Calculated properties

We ran r2SCAN on NaLiCaMgBr6 in R3, rhombohedral and found that its hole mass (harmonic mean over directions) is 1.047 m_e and its energy of mixing from Li2CaMgBr6 and Na2CaMgBr6 in the R3 structure is 6.478 meV/atom.
When LaHCl2 in R3m is calculated with r2SCAN+D3(BJ) (remark: doubtful), the hole mass (harmonic mean over directions) is 2.036 m_e.
When RbSbTe2 in R3m, rhombohedral is calculated with r2SCAN, the hole mass (harmonic mean over directions) is 0.944 m_e.
When Ga5PAs3Sb in Imm2, orthorhombic is calculated with SCAN+rVV10, the hole mass (harmonic mean over directions) is 0.086 m_e.
We ran PBEsol+D3 on ordered CsCl0.75Br0.25 in I4/mmm, tetragonal (remark: doubtful) and found that its hole mass (harmonic mean over directions) is 1.577 m_e.
We ran r2SCAN on Mg6Si2SO in C2/m (remark: doubtful: the gap is so narrow that the bands may be inverted) and found that its hole mass (harmonic mean over directions) is 0.244 m_e.
We ran r2SCAN+D3(BJ) on a sheet of Pd2GeO6 in C2/m (1 layer) and found that its hole mass (harmonic mean over directions) is 3.214 m_e.
When ZnHg2SeTe2 in C2, monoclinic is calculated with PBEsol (remark: doubtful: it relaxed to a cell whose proportions differ from the given one's by over 8%), the hole mass (harmonic mean over directions) is 0.493 m_e.